Computed values

formula & space group & system & method & remark & result \\
\hline
AlF* + H* → HF* + Al* on NiAl(100) (Al termination) & - & - & harmonic transition-state theory on rev-vdW-DF2 & this method missed its lab check on barriers; freeing the products takes more than this barrier; a much lower path may exist; probably too high; only an estimate, as no saddle converged; a reactant or product has no intact minimum & lg(k$_{f}$/s⁻¹) at 200 °C, site-normalised, unit coverages -8.5; lg(k$_{f}$/s⁻¹) at 300 °C, site-normalised, unit coverages -4.7; lg(k$_{f}$/s⁻¹) at 400 °C, site-normalised, unit coverages -2.0 \\
amorphous ternary oxide containing indium and gallium in a mole ratio of 1 to 1 & - & O atom (bonded to 1 In and 2 Ga at 1.89 to 2.17 Å), quenched sample no. 6, free of defects & r2SCAN meta-GGA & such values missed their lab check; a learned potential made the glass & ¹⁷O quadrupolar coupling constant C_Q 4.09 MHz; EFG tensor asymmetry 0.51 \\
4H-carborundum & P6$_{3}$mc & defect pair of fluorine replacing carbon and vanadium replacing silicon, 4H polytype, charge +2, spin 1, on the hexagonal site of C and the quasi-cubic site of Si, about C1 symmetry, nucleus: Si with 4 C at 1.85 to 1.91 Å, 3.1 Å from the atom with the most spin, mean of 2 alike & HSE06 hybrid DFT & the isotropic part lacks core polarization & smallest-magnitude principal value of the ²⁹Si hyperfine tensor -11.9 MHz; ²⁹Si principal hyperfine coupling constant (intermediate in magnitude) -12.2 MHz; ²⁹Si HF tensor principal value A$_{ii}$ (largest in magnitude) -14.7 MHz \\
Int-1 of the acidic (H$_{3}$O⁺) hydrolysis of Si–O in the SiO$_{2}$ model cluster SiF$_{3}$–OSiH$_{3}$ (aqueous) & - & 6 further explicit waters, etchant at 1 mol/L, associative path; at this point: adduct & ωB97M-V/SMD//B3LYP-D4 & - & Wiberg bond index (WBI) for the Si-O bond to the departing group 0.68; IAO charge on the central Si atom 2.03 e; IAO charge on the leaving O -1.01 e \\
hydroxylated monoclinic-phase HfO$_{2}$(-111) at 2.3 terminal plus 2.3 bridging OH per nm² & - & reaction O-H* + GeF4 → O-GeF3* + HF (first ligand exchange), 1.31 nm² supercell & RPBE//r²SCAN+rVV10 & not checked against measurements; other bonds change too & reactant adsorption energy (negative if bound) -1.00 eV \\
rutile tin(IV) oxide & - & Ni$_\text{Sn}$, charge +1, spin 1/2, about C2v symmetry, nucleus: O with 1 Ni at 1.93 Å and 2 Sn at 2.30 Å, with the most spin & HSE06 hybrid DFT & - & ¹⁷O isotropic hyperfine coupling constant -60.4 MHz; ¹⁷O anisotropic hfi parameter (A∥ − a)/2 -132 MHz; oxygen-17 quadrupole coupling constant (QCC) -12.1 MHz; asymmetry parameter of the electric-field-gradient (EFG) tensor 0.58; Voronoi spin population of the atom 0.916 electrons; s-orbital spin population in the atom's PAW sphere 0.014 electrons \\
gas-phase dissociative electron attachment e⁻ + TeH(hmds) → Te(hmds) + H⁻ & - & hmds: bis(trimethylsilyl)amido & ωB97M-V//ωB97X-D3(BJ) & not checked against measurements & reaction threshold energy from thermochemistry at 0 K 1.79 eV \\
hexagonal lanthanum sesquioxide & - & Ti$_\text{La}$, charge +2, spin 1/2, about Cs symmetry, nucleus: La with 7 O at 2.31 to 2.69 Å, 2.67 Å from the atom with the most spin & HSE06 hybrid DFT & the isotropic part lacks core polarization & lanthanum-139 principal hyperfine constant closest to zero -28.9 MHz; middle eigenvalue of the ¹³⁹La hyperfine interaction tensor (ordered by absolute value) -29.1 MHz; largest-magnitude principal value of the HFC tensor A(¹³⁹La) 52.3 MHz \\